First-principles data

crystal & case & method & remark & result \\
\hline
a stack of MoS2, WS2 and WS2 (bottom to top) in AbA CaC AbA stacking & sites lettered from the bottom, anions in capitals, strained to a common lattice & HSE06 on r2SCAN+rVV10 geometries & not checked against measurements & calculated band gap 1.5 eV \\
In,Ta co-doped antipolar orthorhombic Pbca ZrO$_{2}$ with 6.25% In and 6.25% Ta on the cation sites & σ = 0, single SQS configuration, Zr$_{28}$In$_{2}$Ta$_{2}$O$_{64}$ & r2SCAN+rVV10 & not checked against measurements & calculated band gap (counting any defect levels) 4.2 eV \\
Gd-doped layered hexagonal GaN (25% of cation sites, layers held flat) & σ = 0, single SQS configuration, Ga$_{36}$Gd$_{12}$N$_{48}$ & HSE06 on r2SCAN+rVV10 geometries & this method missed its lab check; 4f levels left out & calculated band gap (counting any defect levels) 2.1 eV \\
wurtzite AlN with Y on 50% of the cation sites & stress-free, one quasi-random Al24Y24N48 cell & HSE06 & this method missed its lab check & calculated band gap (counting any defect levels) 3.4 eV \\